| Compound | Symmetry | Case | Theory | Result |
|---|---|---|---|---|
| CsSrRu4As4 | P4/mmm, No. 123 | - | DFT-r2SCAN | formation energy ΔEcp relative to the most competing phases -9 meV atom⁻¹ |
| Ca2Mg2PtAs3 | P63/mmc, No. 194 | - | DFT-r2SCAN | magnetic moment 0.00 μB per atom |
| TaZnGa2 | Cmmm, No. 65 | (010) face | DFT-PBEsol | surface energy 1.51 J m⁻² |
| Sc2CoNi2Si | C2/m, No. 12 | (100) face | RPBE | adsorption energy of atomic nitrogen at the GGA-RPBE level -1.25 eV |
| VFeOsAl | F-43m, No. 216 | - | r2SCANh | volume per atom 12.4 Å^3/atom |
| cubic perovskite CsMgF3 | - | - | DFT-r2SCAN | magnetic moment 0.00 μB per atom |
| Mn3AlI7 | R-3, No. 148 | - | r2SCAN+U+rVV10 | rigidity modulus 6 GPa; elastic modulus (E) 16 GPa |
| Nb8Si11As5 | Amm2 | - | DFT-r2SCAN | theoretical density 6.23 g/cc; formation energy ΔEcp relative to the most competing phases 50 meV atom⁻¹; crystal binding energy relative to isolated atoms 5.43 eV per atom; D(EF) 0.25 per eV per atom |